{"formula": "Sc₃Fe₂Zn", "sg": "P4/mmm", "xc": "r2SCAN meta-GGA", "mean spins with what they induce (Fe) [μB]": 1.54}
{"formula": "La₂Y₉Sc", "sg": "P4/mmm", "xc": "r2SCAN meta-GGA", "largest spin moment within a sphere [μB]": 0.87}
{"formula": "Na₂PbP₂O₇", "sg": "P-1", "xc": "r²SCAN shifted to the HSE06 gap", "onset of direct absorption at 1 per μm [eV]": 5.79, "calculated onset above band gap [eV]": 0.18, "onset of direct absorption at 10 per μm [eV]": 6.06, "direct absorption at 589 nm [per μm]": 0.00, "efficiency of an ideal solar cell 0.5 μm thick by direct absorption [%]": 0.0}
{"formula": "Y₃Co₇Cu₂", "sg": "R-3m", "xc": "r2SCAN meta-GGA", "states at the Fermi level [per eV per atom]": 0.47}
{"formula": "Ba₂NiRh₃Sn₄", "sg": "P-4m2", "xc": "r2SCAN meta-GGA", "interband ε2 (3 eV)": 6.2, "interband ε2 (5 eV)": 6.0}
{"formula": "BaIn11", "sg": "I41/amd", "xc": "r2SCAN meta-GGA", "resistivity times mean free path along worst axis [×10⁻¹⁶ Ω m²]": 22.9}
{"formula": "K₃YIr₂O₉", "sg": "P6₃/mmc", "xc": "r2SCAN meta-GGA", "mean field temperature [K]": 527, "Curie Weiss temperature [K]": -678, "magnon bandwidth [meV]": 143, "fastest magnon speed [km/s]": 79}
{"formula": "WMoRh", "sg": "I4mm", "xc": "r2SCAN meta-GGA", "interband ε2 (3 eV)": 26, "interband ε2 (5 eV)": 13}